First-principles data

[SCAN+rVV10] Rb2NbCl3F (Immm): calculated band gap = 0.00 eV
[r2SCAN+D3(BJ)-ATM] NaAgNb6O16 (C2) (remark: doubtful: it includes the strain energy of another functional's geometry): ΔH_f = -2.71 eV atom⁻¹
[DFT (r2SCAN)] ordered Cd0.5Zn0.5Se0.25Te0.75 (P-4m2): lowest optical phonon frequency at Γ (imaginary shown as negative) = 31.21 cm⁻¹
[DFT-PBEsol] VW2C2N (Amm2), on the lattice of NbW2C2N: average DOS within approximately ±0.2 eV of the Fermi level = 0.152 states/eV per atom, direction-averaged ω_p = 2.059 eV, orientation-averaged ρλ product = 43.92 10⁻¹⁶ Ω m²